Q: What does r2SCAN meta-GGA give for Zr₂MoReN₄ in Pmn2₁?
A: The enthalpy of formation is -1.09 eV per atom.

Q: What does r2SCAN+rVV10 give for Pd5As3 in P21/m?
A: The enthalpy of formation is -0.38 eV per atom.

Task: estimate the r2SCAN+rVV10 result for Hg₂GeBi₄ in P3m1.
Answer: enthalpy of formation 0.04 eV per atom

Task: estimate the revTPSS result for Ta₂Ru₃ in Pnma.
Answer: enthalpy of formation -0.35 eV per atom

Q: What does r2SCAN+rVV10 give for PbTiSe₃ in Pnma?
A: The enthalpy of formation is -1.01 eV per atom.

Task: estimate the r2SCAN+U result for Li12MnO7 in Pnma.
Answer: enthalpy of formation -2.01 eV per atom

Task: estimate the r2SCAN meta-GGA result for CoB in I4₁/amd.
Answer: enthalpy of formation -0.25 eV per atom

Q: What does DFT (PBEsol) give for Ti₂W₈Fe₅ in P4₂/mnm?
A: The enthalpy of formation is -0.06 eV per atom.